hybrid DFT (HSE06) gives the (101) face of SnAu2Sr3 in P4/mmm (7.2 Å thick) a theoretical VBM–CBM gap of 0.00 eV.
hybrid DFT (HSE06) gives the (110) face of W4VTa in P4/mmm (6.7 Å thick) a theoretical VBM–CBM gap of 0.00 eV.
HSE12 predicts that the (100) face of Ga2ZnMn5 in I4/mmm (5.6 Å thick) has a theoretical VBM–CBM gap of 0.00 eV.
DFT (PBEsol) gives F replacing O (F_O) (next to 6 Ba) in NiBa3O5 in I4/mcm (1-in-20 replacement) a density of states N(E) averaged over approximately EF ± 0.4 eV of 0.549 states/eV per atom, an electron spin polarization in an energy window around EF of -19.98 %, a total magnetization of the cell of 14.96 μ_B and a largest atomic spin magnetic moment of 1.827 μ_B.
DFT (r2SCAN) predicts that a slab cut parallel to the (001) plane of PdTiP (slab thickness of about 11 Å, surface indexed in the ordered cell) has a density of states N(E) averaged over approximately EF ± 0.2 eV of 0.825 states/eV per atom.
DFT-LDA predicts that ordered TaTe1.75S0.25 in Pm (remark: doubtful: the cells may differ in a second way, such as a distortion that only some of them made, so their differences needn't come from the stated change) has a density of states N(E) averaged over approximately EF ± 0.4 eV of 0.561 states/eV per atom.
DFT (r2SCAN) gives the (10-10) face of RuPdF6 in R-3 (5.8 Å thick) a surface energy σ of 0.60 J/m2.
MS2 predicts that Al replacing Sn (Al_Sn) (site 2 of 2) in ordered Sn0.375Si0.625 in P-4m2 (1-in-12 replacement) has a theoretical widest DOS gap near the Fermi level EF of 0.538 eV and a theoretical gap between the highest occupied and lowest unoccupied levels of 0.000 eV.